First-principles data

Compound; Case; Method; Remark; Result
bond scission HCOOH(a) → COOH(a) + H(a) on Mo(110) with an ethylbenzene adlayer of 1.7 molecules/nm²; 1.75 nm² cell, PhEt: ethylbenzene; RPBE//rev-vdW-DF2; "not checked against measurements; the search may have missed a lower arrangement of the layer"; reaction energy with each species adsorbed separately -0.67 eV
(2×1)-reconstructed Si(100) surface with each dimer atom capped by a single H; "etch step (*Si)SiH3 → *SiH + SiH2(g) (SiH2 leaving; once the site has reacted with 2 H2), 1.18 nm² slab model"; RPBE//r²SCAN+rVV10; "r2SCAN+rVV10 missed its lab check on desorption; may include the relief of strain in an etched pit"; ΔE for the reaction giving separated products 2.02 eV
the reaction BCl2* → BCl* + Cl* on W(110); -; optB88-vdW//rev-vdW-DF2; not checked against measurements; reaction energy with each species adsorbed separately -1.20 eV
elementary reaction Ti(CH₃C(CH₂)CH₃)Br₃* → TiBr₃* + CH₃C(CH₂)CH₃* on the Al termination of Al₃Ti(110); -; rev-vdW-DF2; "this method puts whole depositions too far uphill; the program warned about an electronic state"; reaction energy with each species adsorbed separately 0.05 eV
dissociation of adsorbed CH₃Cl into adsorbed CH₃ and Cl on Ir(111); -; optB88-vdW//rev-vdW-DF2; not checked against measurements; reaction energy with each species adsorbed separately -0.93 eV
reaction Rh(EtCp)(chd)* + H* → Rh(chd)* + EtCpH* on Rh(111); EtCpH: 1-ethylcyclopentadiene, chd: 1,3-cyclohexadiene; optB88-vdW//rev-vdW-DF2; this method puts whole depositions too far uphill; reaction energy with each species adsorbed separately -1.52 eV
Langmuir–Hinshelwood step NH₃* + O* → NH₂* + OH* on the (0001) surface of Ru precovered with 5.9 O per nm²; lateral cell area: 1.02 nm²; optB88-vdW//rev-vdW-DF2; not checked against measurements; reaction energy with each species adsorbed separately 0.91 eV
the reaction SiI2N(CH3)2* → N(CH3)2* + SiI2* on Si-terminated C54-TiSi2(111); -; optB88-vdW//rev-vdW-DF2; not checked against measurements; reaction energy with each species adsorbed separately 0.26 eV
amorphous SiO₂ with 4.1×10¹⁴ OH/cm²; "reaction [C4H7O2]* + Ru(EtCp)2 → EtCp* + [C4H7O2]Ru(EtCp) (Ru(EtCp)2 = bis(ethylcyclopentadienyl)ruthenium) at a full inhibitor layer of butanoic acid (bound by nPrCOOH + OH* → C4H7O2* + H2O; 3.4 per nm²), less one molecule per cell,, slab cell with a surface area of 1.45 nm²"; optB88-vdW//r²SCAN+rVV10; "not checked against measurements; one patch of a glass that a learned potential made; the slab has a lower form"; "adsorbed-product state energy with respect to the isolated reactants 1.47 eV; reaction energy including product desorption, relative to the separated reactants 2.52 eV"
the reaction CH3C* → CH3* + C* on Si-terminated Mo5Si3(110); -; r²SCAN+rVV10//rev-vdW-DF2; not checked against measurements; reaction energy with each species adsorbed separately 0.83 eV
dissociation of adsorbed AlH₃I into adsorbed AlH₂I and H on Cu(111); -; RPBE//rev-vdW-DF2; "this method puts whole depositions too far uphill; a bond is so stretched that an adsorbate may be little more than its pieces"; reaction energy with each species adsorbed separately -0.23 eV
reaction MoF* + H* → Mo* + HF* on Mo/Si-terminated tetragonal MoSi2(110); -; rev-vdW-DF2; this method puts whole depositions too far uphill; reaction energy with each species adsorbed separately 1.73 eV
NiSi(111) surface reaction SiH₃N(C(CH₃)(NCH(CH₃)₂))(CH(CH₃)₂) → SiH₂N(C(CH₃)(NCH(CH₃)₂))(CH(CH₃)₂) + H (Ni/Si termination, all species adsorbed); -; RPBE//rev-vdW-DF2; not checked against measurements; reaction energy with each species adsorbed separately -1.53 eV
β-Si₃N₄(0001) (OH: 6.0 nm⁻², NH: 6.0 nm⁻²); "etch step (*N)2SiF2 + HF(g) + NH3(g) → (*N)SiF3 + *NH + NH3(g) (HF breaking the Si-N back bond, with NH3 as the proton's relay; once the site has reacted with 1 HF; the site also has a dative bond to *NH2), 1.50 nm² slab model"; RPBE//r²SCAN+rVV10; "not checked against measurements; other bonds change too; the surface is metastable, as it has a lower form"; energy of the separated products relative to the separated reactants for the best site found -1.78 eV
dissociation of Al(CH₃CH(CH₂)CH₃)3Br* into Al(CH₃CH(CH₂)CH₃)3* and Br* on Al-terminated γ-TiAl(110); -; rev-vdW-DF2; this method puts whole depositions too far uphill; reaction energy with each species adsorbed separately 0.11 eV
surface decomposition of SiBrI₃* to SiBrI₂* + I* on the Si termination of tetragonal-phase WSi₂(112); -; rev-vdW-DF2; "not checked against measurements; an adsorbate has partly split"; reaction energy with each species adsorbed separately -0.41 eV